At the one-shot HSE06 on r2SCAN+rVV10 orbitals and geometries level, a free-standing (010) film of 2 cation layers cut from polar orthorhombic (Pca21) ZrO2 (polar axis c, with 2 × (O replaced by 2 F) on each face per 27 Å² cell) (remark: not checked against measurements; it may have no barrier to the lower form; only metastable; the k-mesh can miss a band edge) shows a bulk-referenced electron affinity (average of the two surfaces) of 5.04 eV.